DFT results

Within ωB97M-V/SMD//B3LYP-D4 with no outer waters, [Y(C$_2$H$_3$O$_2$)$_2$(H$_2$O)$_5$]+ in water (tricapped trigonal prismatic, singlet, ligand bound by 4 carboxyl O; ligand, in any protonation state: acetate) is found to have a lowest Y–O(carboxyl) Wiberg bond index of 0.28, a largest yttrium–carboxyl oxygen Wiberg bond order of 0.31, a lowest Y–OH2 Wiberg bond index of 0.27 and a highest Wiberg bond index (WBI) between Y and a coordinated water molecule of 0.29.